Computed values

At the r²SCAN level, an O atom (bonded to 1 In, 1 Ga and 2 Zn; 3.36 Å from the defect) (the higher in coupling of 2 such) at an O vacancy (charge 0; the missing O was bonded to 2 In and 1 Zn; nearest metals Zn at 1.7 Å, In at 1.9 Å, In at 2.4 Å, Zn at 2.9 Å and Zn at 3.1 Å) in a-InGaZnO₄ obtained at a quenching rate of 270 K ps⁻¹ (remark: such values missed their lab check; a learned potential made the glass) shows a ¹⁷O quadrupole coupling constant (C_Q) of 5.13 MHz and an electric field gradient asymmetry parameter of 0.28.